Computed values

The initial uptake of bis(tert-butylimido)bis(dimethylamido)molybdenum after the inhibitor acetic acid (100 Pa; a full layer wherever it stays) on bare Mo(110) as against amorphous SiO2 with 4.1 × 10¹⁴ OH/cm² (gas-phase precursor at a pressure of 10 Pa) was studied in transition-state theory on r2SCAN+rVV10 (no better than guessing on published processes) (remark: this method missed its lab check on sticking probabilities; first steps on ideal surfaces, not a film's selectivity; one patch of a glass that a learned potential made; the slab has a lower form; this approach missed its lab check on selectivity; uptake on SiO2 is rough), where its decadic logarithm of the uptake rate ratio r(Mo(110))/r(SiO2) at 150 °C equals -8.5.